formula; symmetry; functional; result
HfTiCu₄Al₂; P4/mmm, no. 123; r2SCAN; "11 component of the elastic stiffness tensor in Voigt notation 256 GPa; 12 component of the elastic stiffness tensor in Voigt notation 62.2 GPa; 13 component of the elastic stiffness tensor in Voigt notation 125 GPa; 33 component of the elastic stiffness tensor in Voigt notation 198 GPa; 44 component of the elastic stiffness tensor in Voigt notation 95.5 GPa; 66 component of the elastic stiffness tensor in Voigt notation 34.5 GPa"
SrCu₂Ge₂; P4/nmm, no. 129; r2SCAN; "width of the photon-energy range with hyperbolic dispersion 0.00 eV; mean imaginary dielectric constant ε₂ due to interband transitions at wavelengths of 800 to 2500 nm 25"
C₁₀H₁₄ClN₅O₄; P2₁/m, no. 11; r2SCAN+rVV10; "effective mass m_n* for electrons 13° away from [101̄] 6.2 m_e; effective mass m_n* for electrons 5° away from [101] 11 m_e"
Ba₂GdAmO₆; Fm3̄m, no. 225; HSE06; calculated direct gap E_g^dir 3.38 eV
Ca₂ZnOsO₆; P2₁/c, no. 14; r2SCAN; density of states at the Fermi energy 0.30 per eV per atom
Cu₂AlGeTe₄; I4̄2m, no. 121; r2SCAN+rVV10; "Im ε_inter at ħω = 0.5 eV 0.37; Im ε_inter at ħω = 0.75 eV 2.0; Im ε_inter at ħω = 1 eV 3.3; Im ε_inter at ħω = 1.25 eV 6.2; Im ε_inter at ħω = 1.5 eV 4.8; Im ε_inter at ħω = 2 eV 5.1"
Ca₅PtGa₂; I4/mcm, no. 140; r2SCAN; "Im ε_inter at ħω = 3 eV 5.2; Im ε_inter at ħω = 5 eV 5.1"
LaEuPt₂; Amm2, no. 38; r2SCAN; "La 5d orbital occupancy per atom 2.0; lanthanum 5d band centre (filled states only, Fermi level at zero) -2.90 eV; La 4f orbital occupancy per atom 0.2; lanthanum 4f band centre (filled states only, Fermi level at zero) -2.51 eV; Eu 5d orbital occupancy per atom 1.6; europium 5d band centre (filled states only, Fermi level at zero) -2.80 eV"